{"compound": "fluorinated β-Ga₂O₃(010) with 2.9 terminal and 8.7 bridging F per nm²", "system": "C atom (in C3H9Si; bonded to 3 H and Si; one of 3 alike) of reacted SiMe3Cl (split into C3H9Si (on F) and Cl (on Ga)), surface coverage 0.73 nm⁻²", "method": "HSE06 ΔSCF on r2SCAN+rVV10 geometries", "remark": "its lab check passed, but had no case like this; the surface is metastable, as it has a lower form; other products may be lower", "C 1s core ionization energy (relative to the vacuum level of the surface with no adsorbate, calibrated using one experimental peak) [eV]": 290.08}
{"compound": "monoclinic HfO₂", "space_group": "No. 14", "system": "Hᵢ-Sr_Hf associate, charge 0, spin 1/2, about C1 symmetry, nucleus: Hf with 7 O at 2.04 to 2.23 Å, 3.06 Å from the atom with the most spin", "method": "r2SCAN on HSE06 geometries", "remark": "this charge is never the stable one; the isotropic part lacks core polarization", "A_iso(¹⁷⁷Hf) [MHz]": -7.45, "¹⁷⁷Hf dipolar HFC A_dip (A∥ = A_iso + 2A_dip) [MHz]": -0.35}
{"compound": "clean Ir(111) single-crystal surface", "system": "ordered monolayer of the sulfonic acid C12H26O3S (R-SO3H → RSO3* + ½ H2, R = dodecyl), 5.24 molecules/nm², 1 per cell", "method": "r2SCAN+rVV10 on rev-vdW-DF2 geometries", "remark": "not checked against measurements; a thicker slab probably binds a little more strongly", "per-molecule reaction energy ΔE_r (from the uncoated surface and gaseous reactant, ΔE_r < 0 favorable) [eV]": -2.01}
{"compound": "TaN", "space_group": "P-6m2", "system": "Y migration by the vacancy mechanism, on Ta's site, paired with a vacancy of Ta", "method": "r²SCAN", "remark": "not checked against measurements", "binding energy of the solute–vacancy pair (positive values mean binding) [eV]": 0.95}
{"compound": "uncovered (110) face of tungsten", "system": "surface W atom (bonded to 10 W, and to 2 C and Co of the adsorbate; 0.1 Å below the adsorbate-free surface's top heavy atom; one of 2 alike) beside the adsorbed product of the step CCTBA → CO* + C11H10Co2O5* (CCTBA dissociates at its Co-C bond), surface coverage 0.88 nm⁻²", "method": "r2SCAN on r2SCAN+rVV10 geometries", "remark": "the product may have lower forms", "ground-state Bader charge of W [e]": 0.45, "Bader atomic charge q(W) in the core-hole final state, hole charge counted [e]": -0.15, "highest minus lowest initial-state W 4f7/2 core-level shift (CLS) among like atoms [eV]": 0.30}
{"compound": "(101)-oriented alpha-cristobalite SiO₂ with 4.9 Q3 Si-OH surface sites per nm²", "system": "band of the bend of OH bonded to Hf (the higher in wavenumber of 2 such; one mode per cell) at the reacting site after the step O-Hf(NEtMe)(OH)2* + H2O → O-Hf(OH)3* + HNEtMe (earlier: Hf(NEtMe)4 binds at O-H and loses NEtMe as HNEtMe, then H2O replaces the grafted group's NEtMe with OH, releasing HNEtMe (twice)), 1.6 nm² supercell", "method": "GGA-PBEsol", "remark": "not checked against measurements; the product may have lower forms; less sure, as it couples to atoms that were held; rough, from few k-points", "infrared intensity per cell, sum of the two in-plane polarizations [km/mol]": 140}
{"compound": "amorphous In-Ga oxide (In:Ga = 3:1)", "system": "In atom (bonded to 5 O at 2.05 to 2.21 Å), defect-free, quenched sample 6", "method": "LAK on r2SCAN geometries", "remark": "such values missed their lab check, which had only other elements; a learned potential made the glass", "¹¹⁵In NQCC (C_Q) [MHz]": 236}
{"compound": "bare WC(0001), ending in W", "system": "ordered monolayer of the carboxylic acid C11H5F17O2 (R-COOH → RCOO* + ½ H2, R = 1H,1H,2H,2H-perfluorodecyl), 3.42 molecules/nm², 1 per cell", "method": "rev-vdW-DF2", "remark": "this kind of calculation missed its lab check; such tilts were far too large; a carboxylate has bent over, and binds through its carbon too", "chain tilt with respect to the substrate normal [deg]": 33}
{"compound": "a free-standing (111) film of 5 cation layers cut from cubic (fluorite, Fm-3m) CeO2", "system": "with 1 × (3 O replaced by 2 N) on each face per 51 Å² cell", "method": "r2SCAN+rVV10", "remark": "not checked against measurements", "layer-resolved ECoN averaged over both slab faces, cation layer 1 from the surface": 5.9, "layer-resolved ECoN averaged over both slab faces, cation layer 2 from the surface": 7.9, "layer-resolved ECoN averaged over both slab faces, cation layer 3 from the surface": 8.0}
{"compound": "amorphous HfO₂ capacitor with TaN(001) electrodes and 4.8 excess O atoms per nm²", "system": "N atom (bonded to 1 Ta at 1.90 Å and 2 Hf at 2.19 Å; 0.1 Å from the defect's centre; 1.9 Å into the amorphous HfO2 from the electrode's outer plane) at an O vacancy (2.0 Å into the amorphous HfO2 from the electrode's outer plane) in a stack", "method": "LAK ΔSCF on r2SCAN geometries", "remark": "atoms' shifts narrowly missed their lab check; one small model of the interface; the stack has a lower, rebuilt form; includes a wider rearrangement of the stack; atoms move off their sites", "N 1s BE (vs. E_F, calibrated to one measured line) [eV]": 396.25, "N 1s core-level shift relative to the mean binding energy inside the defect-free electrode [eV]": -1.72}
{"compound": "clean Ru(0001) single-crystal surface", "system": "ordered monolayer of the alkyne C12H5F17 (R-C≡CH → RCC* + ½ H2, R = 1H,1H,2H,2H-perfluorodecyl), 2.65 molecules/nm², 1 per cell", "method": "rev-vdW-DF2", "remark": "this kind of calculation missed its lab check", "z_max(molecules) − z_max(uncoated surface), excluding H atoms [angstrom]": 11.3}
{"compound": "wurtzite AlN", "space_group": "P63mc", "system": "B on Al's site next to interstitial H, charge 0, spin 1/2, about Cs symmetry, nucleus: Al with 4 N at 1.89 to 1.93 Å, 3.13 Å from the atom with the most spin, mean of 2 alike", "method": "DD-PBE0 on HSE06 geometries", "remark": "this charge is never the stable one; the isotropic part lacks core polarization", "²⁷Al Fermi contact coupling A_iso [MHz]": 20.0, "²⁷Al anisotropic hyperfine constant b (A∥ = a + 2b) [MHz]": 1.42}
{"compound": "zinc-blende GaAs", "system": "Sn_Ga-C_As associate, charge 0, atom: Sn with 1 C at 2.21 Å and 3 As at 2.64 Å, part of the defect", "method": "HSE06 ΔSCF on r2SCAN geometries", "remark": "such values missed their lab check, which had only other elements; one k-point can split like atoms by about 0.3 eV", "Sn 3d core-level shift with respect to Sn_Ga in the +1 charge state [eV]": -0.27}
{"compound": "grain boundary diffusion of Cl along the Σ5 (310)[001] symmetric tilt grain boundary in fcc Ag", "method": "RPBE", "remark": "the same calculation in r2SCAN missed its lab check", "Q along [001] (formation + migration) [eV]": 0.61, "Q along [13̄0] (formation + migration) [eV]": 0.80, "activation energy in the easiest direction minus the bulk value [eV]": -0.31, "activation energy in the easiest direction minus the bulk value, plus the segregation energy [eV]": -0.93}
{"compound": "gas-phase dissociative ionization e⁻ + Cu(acac)(NMe3) → Cu(NMe3) + acac⁺ (rearranged) + 2 e⁻", "system": "acac: acetylacetonato", "method": "B2GP-PLYP-D3(BJ)//ωB97X-D3(BJ)", "remark": "not checked against measurements", "thermochemical threshold at 0 K [eV]": 12.59}
{"compound": "HfZrO₄", "space_group": "No. 7", "system": "C_O-C_O associate, polar orthorhombic phase, Hf and Zr in alternate (001) planes, charge +4, at a 4-fold site of O, C1 symmetry, atom: the other of the defect's two C, with 1 C, 2 O, 2 Zr and 2 Hf as neighbours", "method": "r²SCAN", "remark": "the structure may be metastable in r2SCAN", "on-site force constant along the stiffest axis (all other atoms fixed) [eV/Å²]": 64.6, "self-force constant along the middle principal axis with the rest of the lattice frozen [eV/Å²]": 40.1, "minimum principal value of the onsite force-constant tensor Φ_ii (all other atoms clamped) [eV/Å²]": 18.7}
{"compound": "InAs", "space_group": "No. 216", "system": "sheared along [11̄0] on (111), cell otherwise free to relax", "method": "r²SCAN", "ε_⊥ (normal to the slip plane) at shear strain γ = 1.4% [%]": 0.0, "ε_⊥ (normal to the slip plane) at shear strain γ = 3.5% [%]": 0.0, "ε_⊥ (normal to the slip plane) at shear strain γ = 7% [%]": 0.0, "ε_⊥ (normal to the slip plane) at shear strain γ = 10.5% [%]": 0.1, "ε_⊥ (normal to the slip plane) at shear strain γ = 14% [%]": 0.1, "ε_⊥ (normal to the slip plane) at shear strain γ = 17.5% [%]": 0.0}
{"compound": "gaseous GaBr3(C2H4)", "system": "name: tribromo(ethylene)gallium", "method": "binary-encounter-Bethe (BEB) theory on G0W0 levels//ωB97X-D3(BJ)", "remark": "not checked against measurements", "energy of the electron-impact ionisation cross-section maximum [eV]": 65}
{"compound": "atomic I adsorbed on Al-terminated Al₃Ta(110) precovered with 17.2 Al per nm²", "system": "1.4 nm² surface supercell", "method": "rev-vdW-DF2", "remark": "this method missed its lab check on clean surfaces", "E_ads (negative if bound) [eV]": -2.71, "change in E_ads with respect to the pristine surface (positive = less strongly bound) [eV]": 0.18}
{"compound": "InGaZnO₄ in a low-density amorphous state at 5.53 g/cm³", "system": "Ga atom (bonded to 4 O; 3.51 Å from the defect) at two interstitial H from a split H2 (charge 0; as one H on metal and a hydroxyl; the metals nearest to either H are Zn at 1.6 Å, Ga at 2.4 Å, Zn at 2.5 Å, Ga at 2.6 Å and Zn at 2.7 Å)", "method": "LAK on r2SCAN geometries", "remark": "such values missed their lab check; a learned potential made the glass", "⁷¹Ga quadrupole coupling constant (C_Q) [MHz]": 18.5}
{"compound": "c-BN", "system": "Bᵢ defect, charge -1, Cs but nearly C2v symmetry, local vibrational mode: the 3rd highest of 3", "method": "RPBE at r2SCAN's lattice", "harmonic vibrational frequency [cm-1]": 1486}
{"compound": "gas-phase CH₃OH activation by IrCl₃ through oxidative addition to yield IrH(CH₃O)Cl₃", "method": "PBE0-D3(BJ)//ωB97X-D3(BJ)", "remark": "the same calculation in ωB97M-V missed its lab check on transition metals' reaction enthalpies; strong spin-orbit coupling is left out", "ΔH of reaction at 298 K [kJ/mol]": -34.9}
{"compound": "HCl dissociation (HCl* → Cl* + H*) on Al/Ir-terminated IrAl(110) carrying 7.8 preadsorbed Cl per square nanometre", "system": "1.02 nm² surface supercell", "method": "RPBE//rev-vdW-DF2", "remark": "not checked against measurements; the layer rearranges into a higher form than its reference, and a lower one may exist", "reaction energy with each species adsorbed separately [eV]": 0.65}
{"compound": "sublimation 1/2 Ti2(thd)2(OiPr)6(s) → TiC20H40O5(g)", "system": "ordered model of a disordered molecular crystal, space group P1̄, Z = 1 (primitive cell), hypothetical packing from the Hf analogue", "method": "rev-vdW-DF2", "remark": "this method missed its lab check on differences between like compounds; probably too high, as the crystal has no thermal expansion or disorder; a very soft mode may overstate the entropy and pressure", "S_gas − S_solid at 298 K and 1 bar [J/(mol K)]": 317}
{"compound": "dissociation of adsorbed CH₃CHCH₂N(CH₃)CH₃ into adsorbed CH₃CHCH₂ and N(CH₃)₂ on the (101) surface of θ-CuAl₂, Al/Cu-terminated", "method": "rev-vdW-DF2", "remark": "this method missed its lab check", "energy barrier for the surface reaction from the adsorbed initial state [eV]": 1.13}
{"compound": "the aqueous oxidation of the Ge-Ge bond of Ge(OGeH3)3-GeH3 (a cluster model of germanium under its native oxide) by peracetic acid", "system": "3 further explicit waters, etchant at 1 mol/L, multistep oxidation", "method": "ωB97M-V/SMD//B3LYP-D4", "remark": "this method missed its lab check", "reactant complex (RC) electronic energy relative to infinitely separated reactants [kJ/mol]": -52.8, "relative electronic energy of the adduct intermediate (separated reactants set to zero) [kJ/mol]": -35.3, "electronic energy of the second transition state relative to the separated reactants (Ge-O forms, Ge-Ge breaks, O-O breaks and 2 H transfers) [kJ/mol]": 43.0, "electronic energy of the product complex relative to the isolated reactants [kJ/mol]": -424.9}
{"compound": "YAG (Y3Al5O12)", "space_group": "Ia-3d", "system": "Cr on Y's site", "method": "r2SCAN with HSE06 band edges", "remark": "less sure for a partly filled d or f shell; the carriers may be the host's own; a charge may not be stable; the host's gap may be too narrow; this method missed its lab check", "transition level ε(2+/+) measured from the VBM [eV]": 0.57, "transition level ε(2+/+) measured down from the CBM [eV]": 5.69}
{"compound": "Al₄Sb₃As", "space_group": "No. 215", "system": "Feᵢ defect, ordered phase of the alloy", "method": "DD-RSH-CAM", "remark": "a lower state may be missing; a less sure level; this method missed its lab check on levels", "emission FWHM at 300 K for hole capture in charge state +1 [eV]": 0.21}
{"compound": "amorphous 2:3:1 indium-gallium-zinc oxide", "system": "Ga atom (bonded to 4 O; 3.25 Å from the defect) at an O vacancy with one H 6.0 Å away (charge -1; as H on metal; the missing O was bonded to 1 In and 2 Ga; the metals nearest to the vacant site are In at 2.0 Å, Zn at 2.3 Å, Ga at 2.5 Å, Ga at 3.0 Å and In at 3.1 Å)", "method": "LAK on r2SCAN geometries", "remark": "such values missed their lab check; a learned potential made the glass; it may ionize in a larger cell; metals trap two of the electrons, and in HSE06 such forms are almost never as stable as charge +1", "⁷¹Ga quadrupole coupling constant (C_Q) [MHz]": -13.9}
{"compound": "otherwise H-terminated Ge(001)-2×1", "system": "band of the symmetric B-H stretch of BH2 bonded to two Ge (one mode per cell) at the reacting site after the step B2H6(g) → BH3* + BH3(g) (at the two atoms of one dimer (bare Ge and bare Ge)), 2.6 nm² supercell", "method": "rev-vdW-DF2", "remark": "the product may have lower forms", "harmonic frequency [cm-1]": 2464}
{"compound": "the gas-phase ligand exchange HfH2I2 + BH3 → HfH3I + BH2I", "method": "collision-limit rate theory on PBE0-D3(BJ)//ωB97X-D3(BJ)", "remark": "not checked against measurements; no saddle was found, and the real rate may be far lower; one step's saddle wasn't found in DFT; the pair may be trapped as a complex", "decadic logarithm of an upper limit on the reaction rate constant in cm³ per molecule per second at 100 °C in the high-pressure limit": -26.5, "decadic logarithm of an upper limit on the reaction rate constant in cm³ per molecule per second at 200 °C in the high-pressure limit": -22.6, "decadic logarithm of an upper limit on the reaction rate constant in cm³ per molecule per second at 300 °C in the high-pressure limit": -20.1, "decadic logarithm of an upper limit on the reaction rate constant in cm³ per molecule per second at 400 °C in the high-pressure limit": -18.4}
{"compound": "ScAl", "space_group": "Pm-3m", "system": "Cd migration by the vacancy mechanism, on Sc's site, paired with a vacancy of Sc", "method": "RPBE on r2SCAN geometries", "remark": "not checked against measurements; the whole cell distorts, so it may depend on the cell's size; an upper bound; activation energies built on it missed their lab check", "E_m (3D) [eV]": 1.29, "highest saddle-point energy for solute jumps, relative to the most stable solute–vacancy pair [eV]": 0.98}